{"compound": "3C-SiC", "space_group": "F-43m", "system": "interstitial W", "method": "r²SCAN", "d_NN(W–C) at q = +4 [Å]": 1.83, "d_NN(W–C) at q = +3 [Å]": 1.92, "d_NN(W–C) at q = +1 [Å]": 1.83, "d_NN(W–C) at q = 0 [Å]": 1.83}
{"compound": "C", "space_group": "Fd-3m", "system": "W on C's site", "method": "HSE06", "d_NN(W–C) at q = -1 [Å]": 1.85, "off-center displacement of W (charge state -1) [Å]": 0.01}